Calculated properties

| crystal | system | theory | formation energy [eV per atom] |
|---|---|---|---|
| Ga5Al3Te2Se2S4 | nanosheet | MACE-MPA-0 (machine-learned potential) | -0.6 |